First-principles data

Calculations on the (11-20) RhPd<sub>2</sub>In<sub>6</sub> surface (P-3m1, no. 164) (8.9 Å slab) with hybrid DFT (HSE06) yield a theoretical band gap of 0.0 eV.
Calculations on the (10-10) Sr<sub>2</sub>RuGa<sub>3</sub> surface (P6<sub>3</sub>/mmc, no. 194) (5.0 Å slab) with DFT (r2SCAN) yield a theoretical band gap of 0.0 eV.
Calculations on Hf<sub>3</sub>ZrN (Pm-3m, no. 221) with HISS yield a theoretical band gap of 0.0 eV.
With HISS+SOC, we obtain for a (110) film of Zr4NbPd3 (about 7 Å thick, with Pt for the outermost Pd) a theoretical band gap of 0.0 eV.
With DFT-LDA, we obtain for TiNiAg (I4mm, no. 107) a theoretical band gap of 0.0 eV.
With hybrid DFT (HSE06), we obtain for MgZrNi<sub>2</sub> (Fm-3m, no. 225) a theoretical band gap of 0.0 eV.
With HISS+SOC, we obtain for RbSr<sub>2</sub>BiO<sub>5</sub> (Immm, no. 71) a theoretical band gap of 3.7 eV.
With hybrid DFT (HSE06), we obtain for the (10-10) surface of La2CrAl3 (P63/mmc) (14.8 Å film) a theoretical band gap of 0.0 eV.
Calculations on a (100) film of BaPt<sub>2</sub>Zn<sub>4</sub> (roughly 8 angstroms thick, using the ordered phase's crystallographic axes) with DFT (r2SCAN) yield a theoretical band gap of 0.0 eV.
Calculations on Ga2PbBr6 (R3) with DFT-LDA yield a theoretical band gap of 2.3 eV.
With hybrid DFT (HSE06), we obtain for the (001) MgHfSb surface (P4/nmm, no. 129) (22.0 Å slab) a theoretical band gap of 0.0 eV.
With DFT (r2SCAN), we obtain for the (110) MnCo<sub>4</sub>Pd surface (P2/m, no. 10) (8.9 Å slab) a theoretical band gap of 0.0 eV.
Calculations on the (001) surface of TiMo (Pmmn) (8.9 Å film) with hybrid DFT (HSE06) yield a theoretical band gap of 0.0 eV.
Calculations on In<sub>2</sub>AlNAs<sub>2</sub> (P3m1, no. 156) with HSEsol yield a theoretical band gap of 0.0 eV.
With hybrid DFT (HSE06), we obtain for the (11-20) surface of Cd5S4Se (R-3m) (5.8 Å film) a theoretical band gap of 0.0 eV.
With HISS, we obtain for the (100) surface of TaCo3 (I4/mmm) (7.2 Å film) a theoretical band gap of 0.0 eV.
Calculations on the (110) VWGeSi<sub>3</sub> surface (P4mm, no. 99) (9.0 Å slab) with r2SCAN+SOC yield a theoretical band gap of 0.0 eV.
With hybrid DFT (HSE06), we obtain for Y3Ga2Sn2 (C2/m) a theoretical band gap of 0.0 eV.
With HISS, we obtain for the (100) CaNi<sub>2</sub>P<sub>4</sub> surface (Fddd, no. 70) (6.4 Å slab) a theoretical band gap of 0.0 eV.
Calculations on LaScAl<sub>2</sub> (P4/mmm, no. 123) with DFT-LDA yield a theoretical band gap of 0.0 eV.
With hybrid DFT (HSE06), we obtain for Ag<sub>2</sub>In (Pnma, no. 62) a theoretical band gap of 0.0 eV.
Calculations on Zr<sub>2</sub>SeTe<sub>3</sub> (P-3m1, no. 164) with HSE06+D3(BJ) yield a theoretical band gap of 0.0 eV.
Calculations on Pt<sub>2</sub>Ni<sub>3</sub>B<sub>2</sub> (C2/m, no. 12) with hybrid DFT (HSE06) yield a theoretical band gap of 0.0 eV.
Calculations on LuHOSe (P21/m) with hybrid DFT (HSE06) yield a theoretical band gap of 3.2 eV.
With hybrid DFT (HSE06), we obtain for SrCa<sub>2</sub>Ir (Cmcm, no. 63) a theoretical band gap of 0.0 eV.
With DFT-LDA, we obtain for the (100) NpCu<sub>2</sub>Ge<sub>2</sub> surface (I4/mmm, no. 139) (4.0 Å slab) a theoretical band gap of 0.0 eV.
With HSEsol, we obtain for the (001) CsYbI<sub>3</sub> surface (Pnma, no. 62) (12.5 Å slab) (remark: 4f levels left out) a theoretical band gap of 4.6 eV.
With DFT (PBEsol), we obtain for Rb<sub>2</sub>CdNiF<sub>6</sub> (Fm-3m, no. 225) (remark: not the ground state; doubtful: two programs disagree under PBEsol) a theoretical band gap of 1.1 eV.
With hybrid DFT (HSE06), we obtain for the (100) surface plane of cobalt distannide (CoSn<sub>2</sub>) (I4/mcm, no. 140) (12.6 Å slab) a theoretical band gap of 0.0 eV.
With v2-sregTM, we obtain for the (0001) surface of Pt2In3 (P-3m1) (11.1 Å film) a theoretical band gap of 0.0 eV.
Calculations on the (010) surface plane of rubidium tin trichloride (RbSnCl<sub>3</sub>) (Amm2, no. 38) (7.6 Å slab) with HISS (remark: doubtful: the cells may differ in a second way, such as a distortion that only some of them made, so their differences needn't come from the stated change) yield a theoretical band gap of 4.0 eV.
Calculations on the (11-20) PtCu<sub>3</sub> surface (R-3m, no. 166) (4.0 Å slab) with DFT (PBEsol) yield a theoretical band gap of 0.0 eV. In experiments on bulk PtCu3 (disordered fcc (A1), Fm-3m), the band gap is 0 eV (metallic, no gap).